Simulation summary

| Crystal | Symmetry | Method | D_calc [g/cm3] | Formation energy with respect to competing phases [meV atom⁻¹] | Cohesive energy [eV per atom] |
|---|---|---|---|---|---|
| TlGaSi3As4 | C2/m | r²SCAN+rVV10 | 4.78 | 47 | 3.69 |